Computed values

* Nb2Hf3As3(10-10) surface in P6_3/mcm, No. 193: r2SCAN surface energy per unit area 1.3 J m-2
* TaCu2RbTe4(010) surface in Ama2, No. 40: r2SCAN surface energy per unit area 0.1 J m-2
* AlNiTa4(201) surface in P4/nbm, No. 125, spin-restricted: r2SCAN surface energy per unit area 2.8 J m-2
* ordered Mg0.6Hg0.4Se(031) surface in Imm2, No. 44: r2SCAN+rVV10 surface energy per unit area 0.5 J m-2
* La5Si3(0001) surface in P6_3/mcm, No. 193: LDA surface energy per unit area 0.9 J m-2
* Mn3Al in Fm-3m, (210) surface: r2SCAN surface energy per unit area 1.8 J m-2
* Ti2Fe4O9(100) surface in Cc, No. 9: r2SCAN surface energy per unit area 1.2 J m-2
* Ga2SiS in I-42d, (102) surface: r2SCAN surface energy per unit area 0.8 J m-2
* Li2Ga2TeS3 in C2, (30-1) surface: r2SCAN+rVV10 surface energy per unit area 0.6 J m-2
* Al3Pd4La2(20-1) surface in C2/m, No. 12: r2SCAN surface energy per unit area 0.7 J m-2
* La2Ni4CuGe3 in P-4m2, (113) surface, no spin: r2SCAN surface energy per unit area 1.3 J m-2
* ordered Cd0.5Zn0.5Te0.75Se0.25(101) surface in C2, No. 5: r2SCAN+rVV10 surface energy per unit area 0.4 J m-2